LuCuO2 (space group R-3m) by DFT-PBEsol → volume 14 Å³/atom
Ca2PdAu3Cd2 (space group P3m1), using the Ca2PdAu3In2 cell parameters by HSEsol+SOC → density of states within about 0.2 eV of the Fermi level 0.380 states/eV per atom
NbRu2Ni (space group P4/mmm) by DFT-r2SCAN → volume 14 Å³/atom
MnCr2SiSe6 (space group R3) by MACE-MPA-0 (machine-learned potential) → elastic constant C44 36.32 GPa, Poisson's ratio (Hill average) 0.273, longitudinal speed of sound in a polycrystal 4.497 km/s, transverse speed of sound in a polycrystal 2.514 km/s, elastic Debye temperature 305.0 K
Mn2Rh5Cu (space group I4/mmm), at 12 GPa by DFT-PBEsol (remark: not the ground state) → computed band gap 0.0 eV
tungstic oxide (space group P-42_1m), uniaxial strain ε = -0.8% along [001] by M06-SX → computed smallest direct gap 3.072 eV [experimental value: unstrained WO3 (P21/c): smallest direct gap = 3.5 eV (direct optical gap, photoelectrochemical)]
SnTaS2Te2 (space group P3m1) by MACE-MPA-0 (machine-learned potential) (remark: doubtful: it includes the strain energy of another functional's geometry) → formation energy -0.4 eV/atom
PbCd2HgSe4 (space group Ama2) by DFT-PBEsol → computed band gap 0.6 eV
ScGeSbSe4 (space group R3m), ε_biax = +1.6% in the (0001) plane, all other strains zero by DFT (LDA) → density of states within about 0.2 eV of the Fermi level 0.067 states/eV per atom, energy relative to the unstrained cell 4.430 meV/atom, mean in-plane stress, positive in tension 1.944 GPa
PbAg2S2 (space group I41/amd) by SevenNet-0 (machine-learned potential) → formation energy -0.2 eV/atom
Ba2LaTaO6 (space group C2/m) by DFT-HSE06 → computed band gap 5.1 eV
ZrPt2Se6 (space group C2/m) by rev-vdW-DF2 → formation energy -0.7 eV/atom
AgCu3 (space group P4/nmm) by DFT-PBEsol → computed band gap 0.0 eV
vanadium(III) chloride, two-dimensional structure, using the TiCl3 cell parameters by DFT-PBEsol → magnetic moment 0.5 μB/atom
K2MnBr4 (space group I4/mmm) by DFT (LDA) (remark: not the ground state) → hole mass (harmonic mean over directions) 0.481 m_e, largest spin moment on one atom 4.278 μB
Nb2TiMo (space group P4/mmm), on the lattice of Nb2WMo by DFT-HSE06 → density of states within about 0.2 eV of the Fermi level 0.971 states/eV per atom, mean Fermi velocity 5.234 10⁵ m/s